[MS1] Mg₃Zn₄O₇ [Imm2], neutral Zn vacancy (site 2 of 2), 28-atom supercell: net spin moment of the cell = 2 μB, largest spin moment on one atom = 0.390 μB
[LDA] SrMn₂Sb₂ [P3̄m1], S atom occupying a Sb lattice site, 1/12 substitution (remark: doubtful): net spin moment of the cell = 0.104 μB, largest spin moment on one atom = 4.160 μB
[r2SCAN] CdCoC2O6 [R-3], neutral O vacancy, 40-atom cell: net spin moment of the cell = 12 μB, largest spin moment on one atom = 2.664 μB
[LDA] GaAl₄B₃N₈ [Cm], neutral interstitial N, 48-atom supercell: net spin moment of the cell = 1 μB, largest spin moment on one atom = 0.400 μB
[r²SCAN-L] wurtzite CdS [P63mc], Cu substituting for Cd, 1 in 18: net spin moment of the cell = 1 μB, largest spin moment on one atom = 0.347 μB
[vdW-DF2] Ba2ZrPdO6 [Fm-3m], neutral Zr vacancy, 40-atom cell: net spin moment of the cell = 4 μB, largest spin moment on one atom = 0.444 μB
[r2SCAN] LaVO4 [P21/c], As substituting for O (site 1 of 4), 1 in 16: net spin moment of the cell = 1 μB, largest spin moment on one atom = 0.364 μB
[optB86b-vdW] Li₂MgSi [F4̄3m], Pb atom occupying a Li lattice site (next to 4 Li and 4 Si), 1/32 substitution (remark: doubtful): net spin moment of the cell = 0.004 μB, largest spin moment on one atom = 0.000 μB
[r²SCANh] 6H-perovskite Ba₃CaRu₂O₉, F atom occupying an O lattice site (next to 1 Ru), 1/18 substitution (remark: not the ground state): net spin moment of the cell = 7 μB, largest spin moment on one atom = 1.633 μB
[r2SCAN] PdGeS3 [C2/m], Bi substituting for Ge, 1 in 6: net spin moment of the cell = 1 μB, largest spin moment on one atom = 0.256 μB
[r²SCAN+rVV10] HZn₂BO₄ [P2₁], Cu atom occupying a Zn lattice site (site 2 of 2), 1/8 substitution (remark: doubtful: it relaxed to a cell whose proportions differ from the given one's by over 8%): net spin moment of the cell = 1 μB, largest spin moment on one atom = 0.698 μB
[MS-PBEl] Sn₆SiO₈ [I4̄m2], Bi atom occupying a Sn lattice site, 1/12 substitution (remark: doubtful): net spin moment of the cell = 0.333 μB, largest spin moment on one atom = 0.099 μB
[MS-B86bl] YSeF [P4/nmm], neutral Y vacancy, 24-atom supercell (remark: doubtful): net spin moment of the cell = 0.001 μB, largest spin moment on one atom = 0.001 μB
[LDA] CdMnBr4 [R-3m], Ga substituting for Mn, 1 in 4 (remark: doubtful: the moment doesn't fit the electron count, so bands are partly filled on this k-mesh): net spin moment of the cell = 14.22 μB, largest spin moment on one atom = 4.291 μB
[r²SCAN+D4] Ac₂SiBr₂, neutral Br vacancy in a sheet, 35-atom supercell (remark: doubtful): net spin moment of the cell = 0.500 μB, largest spin moment on one atom = 0.010 μB
[HSE06] B3P2Sb [P3m1], neutral B-on-P antisite (site 4 of 4), 48-atom cell (remark: doubtful): net spin moment of the cell = 0.500 μB, largest spin moment on one atom = 0.033 μB
[PBEsol] Sr₂Zn₂P₃ [P1̄], Pb atom occupying a P lattice site (4-fold site), 1/12 substitution (remark: doubtful): net spin moment of the cell = 0.213 μB, largest spin moment on one atom = 0.029 μB
[mBEEF] MgO [Fm-3m], Pd substituting for Mg, 1 in 27: net spin moment of the cell = 1.999 μB, largest spin moment on one atom = 1.317 μB
[PBEsol] NiAs-type MgTe [P63/mmc], Fe substituting for Mg, 1 in 36: net spin moment of the cell = 4 μB, largest spin moment on one atom = 3.317 μB
[r2SCAN] 3R beta-CuCNS [R3m], Sb substituting for C, 1 in 8: net spin moment of the cell = 1 μB, largest spin moment on one atom = 0.516 μB
[LDA] Li₅PS₄Cl₂ [Amm2], Bi atom occupying a S lattice site (4-fold site), 25% Bi doping (remark: doubtful): net spin moment of the cell = 0.000 μB, largest spin moment on one atom = 0.000 μB
[rVV10] NbSeBr₃ [P2/c], neutral Br vacancy (site 3 of 3), 40-atom supercell: net spin moment of the cell = 1 μB, largest spin moment on one atom = 0.602 μB
[SOGGA] ordered CsLi₂As₀.₅Sb₀.₅ [Pmm2], neutral Sb vacancy, 32-atom supercell (remark: doubtful: the moment doesn't fit the electron count, so bands are partly filled on this k-mesh): net spin moment of the cell = 0.519 μB, largest spin moment on one atom = 0.007 μB
[r2SCAN] HgInAsSe [R3m], Ti atom occupying an In lattice site, 1/7 substitution: net spin moment of the cell = 0.926 μB, largest spin moment on one atom = 0.754 μB
[PBEsol] Mg2Cd3S5 [Imm2], neutral Cd vacancy (site 1 of 2), 30-atom cell (remark: doubtful): net spin moment of the cell = 0.114 μB, largest spin moment on one atom = 0.029 μB
[PBEsol] Cs2LiCoC6N6 [Fm-3m], neutral C vacancy, 32-atom cell: net spin moment of the cell = 2 μB, largest spin moment on one atom = 1.261 μB
[PBEsol] LaCO [C2/m], Gd substituting for La, 1 in 8: net spin moment of the cell = 7 μB, largest spin moment on one atom = 6.858 μB
[r²SCAN+rVV10] cubic perovskite SrSiO₃, Cd atom occupying a Si lattice site, 1/8 substitution: net spin moment of the cell = 2 μB, largest spin moment on one atom = 0.434 μB
[r2SCAN] stannite-type Cu₂HgSnTe₄, Re atom occupying a Hg lattice site, 1/4 substitution (remark: doubtful: the moment doesn't fit the electron count, so bands are partly filled on this k-mesh): net spin moment of the cell = 0.630 μB, largest spin moment on one atom = 0.384 μB
[mBEEF] MoTe₂ [P6̄m2], neutral Mo antisite on the Te site (site 2 of 4), 48-atom supercell (remark: doubtful): net spin moment of the cell = 0.125 μB, largest spin moment on one atom = 0.070 μB
[TPSS] Cs₂AgCuBr₆ [I4/mmm], Ba atom occupying a Cs lattice site, 25% Ba doping (remark: doubtful: the moment doesn't fit the electron count, so bands are partly filled on this k-mesh): net spin moment of the cell = 1.556 μB, largest spin moment on one atom = 0.271 μB
[r²SCAN+SOC] InS [Pnnm], Ti substituting for In, 25% Ti: net spin moment of the cell = 0.997 μB, largest spin moment on one atom = 0.822 μB, largest orbital moment on one atom, in size = 0.015 μB